Task: estimate the r2SCAN result for interstitial H near the interface of amorphous HfO2 on amorphous SiO2 (1.8 Å into the amorphous HfO2 from interface 1, bonded to 1 O at charge +1, bonded to 2 Hf at charge -1) (remark: one site in one model; a metastable level in HSE06; the H stays a proton, with its electrons on the stack's own atoms; not converged with the cell's size; its depth differs with its charge; the same calculation in HSE06 missed its lab check).
Answer: thermodynamic transition level ε(+1/0) relative to the valence band maximum of amorphous HfO₂ 4.02 eV

Q: What does LAK on r²SCAN geometries give for an O atom (bonded to 2 In and 1 Ga at 1.95 to 2.13 Å) in amorphous ternary oxide containing indium and gallium in a mole ratio of 2 to 1 (no defects, quench #6) (remark: such values missed their lab check; a learned potential made the glass)?
A: The ¹⁷O NMR quadrupolar coupling parameter C_Q is 5.42 MHz.

Task: estimate the optB88-vdW//rev-vdW-DF2 result for Al(CH₃)₂Cl adsorbed on aluminum-terminated RuAl(100) with a precoverage of 2.5 ethylcyclopentadienyl per nm² (A = 1.61 nm²) (remark: the search may have missed a lower arrangement of the layer; a rough estimate, and no saddle).
Answer: E_pen through the adlayer (relative to the gas phase) 0.05 eV

Q: What does PBEsol give for substitutional Re in Co (space group No. 225) (remark: the same calculation in RPBE missed its lab check)?
A: The Ω_rel is 1.9 Å³, the rate of change of formation energy with (111) in-plane biaxial tensile strain is -41 meV/% and the strain coefficient of the formation energy for uniaxial stress along [100], tension positive is -7 meV/%.

Q: What does r²SCAN ΔSCF on HSE06 geometries give for an O atom (bonded to 4 La at 2.25 to 3.15 Å; 6.3 Å from the defect's centre; 4.9 Å into the amorphous La2O3 from the other interface) at an O vacancy (charge +2; 3.5 Å into the amorphous La2O3 from the interface) in a stack of a-La₂O₃-coated a-HfO₂ (remark: atoms' shifts narrowly missed their lab check; one small model of the interface; includes a wider rearrangement of the stack)?
A: The ΔBE (O 1s, same atom, with defect minus without) is 0.17 eV.

Task: estimate the PBE0-D3(BJ)//ωB97X-D3(BJ) result for the gas-phase dissociative ionization e⁻ + SbMe2Ph → SbMePh + CH3⁺ + 2 e⁻ (remark: not checked against measurements).
Answer: thermochemical threshold at 0 K 12.39 eV

Task: estimate the r²SCAN+rVV10 result for the reaction SiH3* → SiH2* + H* (further dissociation; following SiH3(NiPr2) → SiH3* + NiPr2*; the grafted Si is bonded to one O of the surface) on clean α-Al₂O₃(0001) surface (surface supercell of 1.37 nm²).
Answer: H–Al distance for the bond formed in the reaction, in the product 1.59 Å and Si–O distance for the bond formed in the reaction, in the product 1.68 Å

Q: What does r2SCAN give for vacancy-assisted Be migration in Ta₂AlC (space group No. 194) (substitutional on the Al site, paired with V_Al)?
A: The m_Be, lowest-energy state is 0 μ_B, the defect-induced volume change upon relaxation, lowest-energy state is -4.2 Å³, the minimum Be-Ta distance in the ground state is 2.81 Å and the minimum Be-Al distance in the ground state is 3.04 Å.